| formula | space group | system | theory | remark | result |
|---|---|---|---|---|---|
| matlockite (PbFCl) | P4/nmm | -0.75% biaxial strain in the (001) plane | GGA-PBEsol | - | wavenumber of the lowest-lying optical phonon at the Brillouin zone centre (negative if imaginary) 44.70 cm^-1 |
| NaLaHfPbO6 | F-43m | - | LAK | doubtful | conduction-band effective mass 0.75 mₑ |